Calculated properties

[r²SCAN+rVV10] Ta(110) on 4H-type SiC(10−10) (remark: this method failed its lab check): interfacial cleavage energy = 3.91 J/m^2, work of adhesion (capped at twice the metal surface energy) = 3.91 J/m^2, contact angle θ = 68 °
[r²SCAN+rVV10] BaZrO3(110) [Pm-3m] on top of GaAs(110) [F-43m]: work of separation (WoS) = 1.23 J/m^2, shortest distance across the interface = 1.91 angstrom, interfacial dipole = -0.97 eV